platinum sulfide (PtS) (space group P42/m, no. 84), +1.5% biaxial strain parallel to (001), zero out-of-plane strain / HISS+SOC / computed minimum vertical band gap: 1.838 eV / strain-induced change in total energy: 8.472 meV atom⁻¹ / mean biaxial stress (tension positive): 5.149 GPa [measured: unstrained PtS (P42/mmc): optical gap = 0.8 eV (300 K, direct)]